bulk SnF4 in I4/mmm, etch reaction SnF4(s) + TMEDA(g) → SnF4(TMEDA)(g) (TMEDA = tetramethylethylenediamine) by r2SCAN+rVV10 -> overall reaction energy per atom removed -0.58 eV
In-Ga-Zn oxide (amorphous, 2:3:1 metal atomic ratio), Ga atom (bonded to 4 O at 1.80 to 1.93 Å), pristine structure from quench run 2 by r2SCAN with semicore states (remark: such values missed their lab check; a learned potential made the glass) -> quadrupole coupling C_Q of ⁷¹Ga 25.1 MHz
ZnEt2 adsorbed on fluorinated β-Ga2O3(010), with 2.9 terminal F and 8.7 bridging F per nm², coverage 0.73 per nm², reacted: split into ZnC2H5 (on F) and C2H5 (on Ga), 1 Zn-C bond opened by RPBE-D3//r2SCAN+rVV10 (remark: not checked against measurements; the surface is metastable, as it has a lower form; other products may be lower) -> reactive adsorption energy from the gas (negative if exothermic) -2.00 eV
Ge in Fd-3m, sheared along [1-10] on (111), cell otherwise free to relax by RPBE -> true shear stress (at 21% shear strain) 5.56 GPa, true shear stress (at 24.5% shear strain) 5.65 GPa, true shear stress (at 28% shear strain) 5.53 GPa
Ta at the coincidence interface of Ru(0001) with Al-terminated α-Al2O3(0001), one solute atom per 0.76 nm², with Al2O3 strained -1.6% and -1.6% to fit a 3:1 surface-cell match at 30° rotation by r2SCAN meta-GGA (remark: not checked against measurements; an idealized interface, with no sites tried inside the Al2O3; the cell's two interfaces act on each other across the thin layer; a lower structure may exist; a lower, rearranged form isn't counted) -> segregation energy from a substitutional site in bulk Ru (negative if bound) (most stable site) -0.45 eV
In-Ga-Zn oxide (amorphous, 2:2:1 metal atomic ratio), H atom (of a hydroxyl; nearest O at 0.971 and 2.10 Å; its O has Ga at 2.01 Å (which has 5 O), In at 2.21 Å (7 O), In at 2.46 Å (6 O)) at interstitial H (charge -1; as a hydroxyl; nearest metals Ga at 2.7 Å, Zn at 2.7 Å, In at 2.9 Å, In at 2.9 Å and In at 3.1 Å) by r2SCAN meta-GGA (remark: such values missed their lab check, which had only other elements; a learned potential made the glass; metals trap two of the electrons, and in HSE06 such forms are almost never as stable as charge +1) -> quadrupole coupling C_Q of ²H 0.277 MHz, field-gradient asymmetry η 0.04
N on O's site in amorphous In-Ga-Zn oxide (In:Ga:Zn = 3:2:1), at an O site originally bonded to Ga at 1.91 Å, In at 2.17 Å, In at 2.21 Å, Zn at 2.24 Å by HSE06 (relaxed in HSE06) (remark: a learned potential made the glass; not checked against measurements, and a related check on crystals missed; the RPA puts such levels lower in energy; one site in one model) -> transition level below conduction band (+1/-1) 1.01 eV
isolated neutral O–Pb atom pair, lowest-energy electronic solution found, head-on encounter, energy as E_CM by scalar-relativistic r2SCAN (remark: not checked against measurements) -> distance of closest approach (at 300 eV) 0.724 Å, distance of closest approach (at 1000 eV) 0.507 Å, distance of closest approach (at 3000 eV) 0.3407 Å
NH3(ads) → NH2(ads) + H(ads) on Ni-terminated δ-Ni2Si(100) (axes b < a < c) by RPBE//rev-vdW-DF2 -> activation barrier from the adsorbed reactant 1.66 eV, energy of the transition state relative to the gas-phase reactant 0.83 eV
elementary step Al(CH3)2F* + * → Al(CH3)F* + CH3* on Al-terminated Al3Ta(110) by harmonic transition-state theory on rev-vdW-DF2 (remark: this method missed its lab check on barriers; the saddle has no imaginary mode on a rigid slab) -> log10 of the forward rate constant in s⁻¹ (200 °C) 8.5, log10 of the forward rate constant in s⁻¹ (300 °C) 9.3, log10 of the forward rate constant in s⁻¹ (400 °C) 9.9, log10 of the backward rate constant in s⁻¹ (300 °C, per site at unit coverages) 9.9, log10 of the reaction probability per collision from the gas (300 °C) 0.0
C3 Y2 in I-43d, r2SCAN-relaxed structure by r2SCAN + SOC + Boltzmann transport with a constant mean free path (remark: the same calculation in r2SCAN missed its lab check) -> apparent carrier density from the size of the mean Hall coefficient at 295 K 0.499 ×10²² cm⁻³, Hall mobility at 295 K per nm of mean free path 2.25 cm²/(V s)
isolated neutral Ar–Cs atom pair, collision treated classically, repulsive wall only, lowest state found, as a function of relative translational energy by scalar-relativistic MP2 (remark: not checked against measurements) -> momentum-transfer cross section (at 100 eV) 5.31 Å², momentum-transfer cross section (at 300 eV) 3.03 Å², momentum-transfer cross section (at 1000 eV) 1.46 Å², momentum-transfer cross section (at 3000 eV) 0.703 Å²
gaseous ScCl3(NHMe2), name: trichloro(dimethylamine)scandium by B2GP-PLYP-D3(BJ)//ωB97X-D3(BJ) (remark: not checked against measurements) -> vertical ionization energy 10.72 eV, adiabatic ionization energy (the cation is in loosely held pieces) 9.59 eV, adiabatic electron affinity 0.40 eV, anion vertical detachment energy 1.22 eV
Al1 Rh1 in Pm-3m, Ru_Rh at the (110) APB, fault vector 1/2[1-11], slid laterally off the ideal configuration by RPBE on r2SCAN geometries (remark: not checked against measurements) -> segregation energy (on the site nearest the fault plane, negative if bound) 0.594 eV, segregation energy (on the lowest site near the fault, negative if bound) 0.137 eV
the gas-phase abstraction TiBr4 + H → TiBr3 + HBr by ωB97M-V//ωB97X-D3(BJ) -> Eckart tunneling factor at the highest transition state (100 °C) 2.9, Eckart tunneling factor at the highest transition state (200 °C) 1.9, Eckart tunneling factor at the highest transition state (300 °C) 1.6, Eckart tunneling factor at the highest transition state (400 °C) 1.4
N on O's site in amorphous In-Ga oxide (In:Ga = 1:2), charge -1, as a nitride ion, with N bonded to Ga at 1.86 Å, Ga at 1.92 Å, Ga at 2.21 Å, In at 2.24 Å by r2SCAN meta-GGA (remark: a learned potential made the glass) -> highest harmonic wavenumber of the defect's atoms, with the host held 700 cm-1, Bader charge of that N -1.60 e